DFT results

MnNb2Ge (Ama2) was studied in DFT-PBEsol (remark: doubtful), where its mass per unit volume equals 8.812 g/cm3.